Simulation summary

| Crystal | System | Theory | Remark | C_Q(¹⁷O) [MHz] |
|---|---|---|---|---|
| a-InGaZnO₄ (cooling rate 270 K/ps) | O atom (bonded to 2 In and 1 Zn; 2.50 Å from the defect) at an O vacancy holding one H (charge +1; as H on metal; the missing O was bonded to 2 In and 2 Ga; nearest metals Ga at 1.9 Å, In at 2.2 Å, Ga at 2.6 Å, In at 2.8 Å and In at 3.5 Å) | LAK on r²SCAN geometries | such values missed their lab check; a learned potential made the glass | 4.09 |